LAK on r2SCAN geometries predicts that an O atom (bonded to 3 Ga at 1.86 to 1.92 Å) (the higher in coupling of 2 such) in amorphous Ga2O3 (defect-free, quenched sample 6) (remark: such values missed their lab check; a learned potential made the glass) has a quadrupole coupling C_Q of ¹⁷O of 5.66 MHz.
HSE06 on r2SCAN geometries gives an O atom (bonded to 1 In, 1 Ga and 1 Zn; 2.76 Å from the defect) at interstitial H (charge -1; as H on metal; nearest metals Ga at 1.6 Å, In at 2.6 Å, Ga at 2.7 Å, Zn at 2.7 Å and Ga at 2.8 Å) in a-InGaZnO (In:Ga:Zn = 2:1:1) (remark: such values missed their lab check; a learned potential made the glass; usually not the lowest form at this charge) a quadrupole coupling C_Q of ¹⁷O of 5.41 MHz.
r2SCAN meta-GGA predicts that an O atom (bonded to 2 Ga and 1 Zn; 3.14 Å from the defect) at an O vacancy (charge +2; the missing O was bonded to 2 In and 2 Ga; nearest metals Ga at 2.4 Å, In at 2.5 Å, Ga at 2.6 Å, In at 2.9 Å and In at 3.6 Å) in amorphous In-Ga-Zn oxide (In:Ga:Zn = 2:3:1) (remark: such values missed their lab check; a learned potential made the glass) has a quadrupole coupling C_Q of ¹⁷O of 7.08 MHz and a field-gradient asymmetry η of 0.37.
r2SCAN meta-GGA predicts that an O atom (bonded to 4 In; 2.83 Å from the defect) at an O vacancy holding one H (charge +1; as H on metal; the missing O was bonded to 3 In; nearest metals In at 2.0 Å, In at 2.5 Å, In at 3.2 Å, In at 3.3 Å and Ga at 3.5 Å) in a-InGaZnO (In:Ga:Zn = 3:2:1) (remark: such values missed their lab check; a learned potential made the glass) has a quadrupole coupling C_Q of ¹⁷O of -2.76 MHz and a field-gradient asymmetry η of 0.16.
LAK on r2SCAN geometries gives an O atom (bonded to 1 In and 3 Zn; 2.56 Å from the defect) at an O vacancy (charge +2; the missing O was bonded to 1 Ga and 3 Zn; nearest metals Zn at 2.3 Å, Zn at 2.5 Å, Zn at 2.6 Å, Ga at 2.8 Å and Zn at 3.2 Å) in a-InGaZnO (In:Ga:Zn = 1:3:6) (remark: such values missed their lab check; a learned potential made the glass; includes a lasting rearrangement of the glass) a quadrupole coupling C_Q of ¹⁷O of -1.55 MHz.
r2SCAN meta-GGA predicts that an O atom (bonded to 1 Ga and 3 Zn; 3.99 Å from the defect) at interstitial H (charge -1; as H on metal; nearest metals Zn at 1.7 Å, Ga at 1.7 Å, Zn at 2.7 Å, Zn at 3.0 Å and Zn at 3.1 Å) in a-Ga-Zn-O (cation ratio Ga:Zn = 1:2) (remark: such values missed their lab check; a learned potential made the glass; usually not the lowest form at this charge) has a quadrupole coupling C_Q of ¹⁷O of 3.14 MHz and a field-gradient asymmetry η of 0.45.
HSE06 on r2SCAN geometries gives an O atom (bonded to 2 In and 2 Zn; 3.14 Å from the defect) at an O vacancy (charge +2; the missing O was bonded to 2 In and 2 Zn; nearest metals Zn at 2.2 Å, Zn at 2.2 Å, Ga at 2.7 Å, In at 2.8 Å and In at 2.9 Å) in a-InGaZnO (In:Ga:Zn = 1:1:4) (remark: such values missed their lab check; a learned potential made the glass; the sign means little, as η is near 1) a quadrupole coupling C_Q of ¹⁷O of 3.57 MHz.
HSE06 on r2SCAN geometries predicts that an O atom (bonded to 2 Ga and 1 Zn; 3.07 Å from the defect) at an O vacancy (charge 0; the missing O was bonded to 2 Ga and 1 Zn; nearest metals Ga at 1.5 Å, Ga at 1.6 Å, Zn at 2.4 Å, Zn at 3.1 Å and Ga at 3.2 Å) in a-Ga-Zn-O (cation ratio Ga:Zn = 2:1) (remark: such values missed their lab check; a learned potential made the glass) has a quadrupole coupling C_Q of ¹⁷O of 6.21 MHz.
r2SCAN with semicore states predicts that an O atom (bonded to 1 In, 1 Ga and 1 Zn at 1.81 to 2.01 Å) in a-InGaZnO (In:Ga:Zn = 1:4:1) (defect-free, quenched sample 3) (remark: such values missed their lab check; a learned potential made the glass) has a quadrupole coupling C_Q of ¹⁷O of 5.25 MHz.
HSE06 on r2SCAN geometries gives an O atom (bonded to 2 In, 1 Ga and 1 Zn; 2.67 Å from the defect) at an O vacancy (charge +2; the missing O was bonded to 2 In and 1 Zn; nearest metals In at 2.3 Å, Zn at 2.6 Å, Zn at 2.8 Å, In at 2.9 Å and Zn at 3.2 Å) in a-InGaZnO (In:Ga:Zn = 2:1:2) (remark: such values missed their lab check; a learned potential made the glass) a quadrupole coupling C_Q of ¹⁷O of -1.91 MHz.
r2SCAN meta-GGA predicts that an O atom (bonded to 1 In and 2 Ga; 3.35 Å from the defect) at an O vacancy (charge +2; the missing O was bonded to 3 Ga; nearest metals Ga at 2.0 Å, Ga at 2.1 Å, Ga at 2.2 Å, In at 3.2 Å and Ga at 3.7 Å) in a-In-Ga-O (cation ratio In:Ga = 1:2) (remark: such values missed their lab check; a learned potential made the glass; includes a lasting rearrangement of the glass) has a quadrupole coupling C_Q of ¹⁷O of 4.57 MHz and a field-gradient asymmetry η of 0.59.
HSE06 on r2SCAN geometries predicts that an O atom (bonded to 2 In and 1 Ga; to 2 In and 2 Ga without the defect; 3.26 Å from the defect) at an O vacancy (charge 0; the missing O was bonded to 2 In and 2 Zn; nearest metals In at 1.6 Å, In at 1.8 Å, Zn at 2.3 Å, Zn at 2.5 Å and Zn at 3.2 Å) in a-InGaZnO (In:Ga:Zn = 3:1:1) (remark: such values missed their lab check; a learned potential made the glass; includes a lasting rearrangement of the glass) has a quadrupole coupling C_Q of ¹⁷O of 3.15 MHz.
HSE06 on r2SCAN geometries predicts that an O atom (bonded to 1 Ga and 3 Zn; 3.98 Å from the defect) at interstitial H (charge -1; as a hydroxyl; nearest metals Zn at 2.5 Å, Zn at 2.6 Å, Zn at 3.0 Å, Ga at 3.0 Å and Zn at 3.2 Å) in a-Ga-Zn-O (cation ratio Ga:Zn = 1:1) (remark: such values missed their lab check; a learned potential made the glass; metals trap two of the electrons) has a quadrupole coupling C_Q of ¹⁷O of 2.47 MHz.
r2SCAN with semicore states gives an O atom (bonded to 3 Ga at 1.89 to 2.01 Å) in amorphous In-Ga oxide (In:Ga = 2:1) (defect-free, quenched sample 8) (remark: such values missed their lab check; a learned potential made the glass) a quadrupole coupling C_Q of ¹⁷O of 5.40 MHz.
LAK on r2SCAN geometries predicts that an O atom (bonded to 1 In, 1 Ga and 1 Zn at 1.84 to 2.15 Å) in a-InGaZnO (In:Ga:Zn = 5:1:6) (defect-free, quenched sample 5) (remark: such values missed their lab check; a learned potential made the glass) has a quadrupole coupling C_Q of ¹⁷O of 3.17 MHz.
r2SCAN with semicore states predicts that an O atom (bonded to 3 Ga and 1 Zn at 1.94 to 2.04 Å) in a-Ga-Zn-O (cation ratio Ga:Zn = 5:1) (defect-free, quenched sample 8) (remark: such values missed their lab check; a learned potential made the glass) has a quadrupole coupling C_Q of ¹⁷O of 1.64 MHz.
HSE06 on r2SCAN geometries predicts that an O atom (of a hydroxyl; neighbours Zn at 2.13 Å (which has 5 O), In at 2.17 Å (6 O), In at 2.27 Å (6 O); H at 0.978 Å; 0.98 Å from the defect) at interstitial H (charge +1; as a hydroxyl; nearest metals Zn at 2.4 Å, In at 2.5 Å, Zn at 2.5 Å, In at 2.9 Å and Zn at 3.1 Å) in a-In-Zn-O (cation ratio In:Zn = 2:1) (remark: such values missed their lab check; a learned potential made the glass) has a quadrupole coupling C_Q of ¹⁷O of -5.50 MHz and a field-gradient asymmetry η of 0.76.
LAK on r2SCAN geometries predicts that an O atom (bonded to 4 In at 2.11 to 2.37 Å) in a-In-Ga-O (cation ratio In:Ga = 1:1) (defect-free, quenched sample 6) (remark: such values missed their lab check; a learned potential made the glass) has a quadrupole coupling C_Q of ¹⁷O of -1.99 MHz.
LAK on r2SCAN geometries predicts that an O atom (bonded to 1 In, 1 Ga and 2 Zn; 3.66 Å from the defect) at an O vacancy holding one H (charge -1; as H on metal; the missing O was bonded to 2 Ga and 2 Zn; nearest metals Ga at 1.8 Å, Zn at 2.2 Å, Ga at 2.4 Å, Zn at 3.3 Å and Ga at 3.6 Å) in a-InGaZnO (In:Ga:Zn = 1:3:2) (remark: such values missed their lab check; a learned potential made the glass; metals trap two of the electrons, and in HSE06 such forms are almost never as stable as charge +1) has a quadrupole coupling C_Q of ¹⁷O of 3.25 MHz.
HSE06 on r2SCAN geometries gives an O atom (bonded to 2 In and 2 Zn; to 2 In and 1 Zn without the defect; 3.83 Å from the defect) at interstitial H (charge +1; as a hydroxyl; nearest metals Zn at 2.3 Å, Zn at 2.4 Å, Zn at 2.5 Å, Zn at 2.8 Å and In at 3.3 Å) in amorphous In-Zn oxide (In:Zn = 1:3) (remark: such values missed their lab check; a learned potential made the glass; includes a lasting rearrangement of the glass; the sign means little, as η is near 1) a quadrupole coupling C_Q of ¹⁷O of -3.07 MHz.
LAK on r2SCAN geometries predicts that an O atom (bonded to 2 In and 2 Ga; 3.07 Å from the defect) at interstitial H (charge +1; as a hydroxyl; nearest metals Ga at 2.5 Å, Ga at 2.5 Å, In at 2.8 Å, In at 2.8 Å and Ga at 3.2 Å) in am-InGaZnO4 (remark: such values missed their lab check; a learned potential made the glass; includes a lasting rearrangement of the glass) has a quadrupole coupling C_Q of ¹⁷O of -1.29 MHz.
r2SCAN meta-GGA predicts that an O atom (bonded to 2 In and 2 Zn; 3.15 Å from the defect) at interstitial H (charge -1; as H on metal; nearest metals Zn at 1.6 Å, In at 1.9 Å, Zn at 2.2 Å, Zn at 3.1 Å and In at 3.2 Å) in amorphous In-Zn oxide (In:Zn = 1:5) (remark: such values missed their lab check; a learned potential made the glass; usually not the lowest form at this charge; includes a lasting rearrangement of the glass) has a quadrupole coupling C_Q of ¹⁷O of -3.29 MHz and a field-gradient asymmetry η of 0.16.
HSE06 on r2SCAN geometries predicts that an O atom (bonded to 2 In and 1 Zn; 2.80 Å from the defect) at interstitial H (charge -1; as H on metal; nearest metals In at 1.8 Å, Zn at 2.2 Å, In at 2.8 Å, In at 3.2 Å and In at 3.2 Å) in amorphous In-Ga-Zn oxide (In:Ga:Zn = 10:1:1) (remark: such values missed their lab check; a learned potential made the glass; usually not the lowest form at this charge; includes a lasting rearrangement of the glass) has a quadrupole coupling C_Q of ¹⁷O of 5.24 MHz.
LAK on r2SCAN geometries gives an O atom (bonded to 4 In; 3.34 Å from the defect) at interstitial H (charge -1; as H on metal; nearest metals Zn at 1.7 Å, In at 1.8 Å, Ga at 2.8 Å, In at 3.3 Å and In at 3.4 Å) in a-InGaZnO (In:Ga:Zn = 4:1:1) (remark: such values missed their lab check; a learned potential made the glass; usually not the lowest form at this charge) a quadrupole coupling C_Q of ¹⁷O of -3.22 MHz.